DFT results

* BiCSr₂ [I4̄2d, #122]: r²SCAN+rVV10 ΔH_f -0.70 eV/atom
* Cd₂Li₄Se₇Si₂Te [Pm, #6]: HSE06+D3 volume per atom 23.3 Å³ per atom
* Ge₂MgRu₂ [I4/mmm, #139]: r2SCAN volume per atom 14.7 Å³ per atom
* B₂FeIr₄ [P3̄m1, #164]: r2SCAN net magnetization 0.00 Bohr magnetons per atom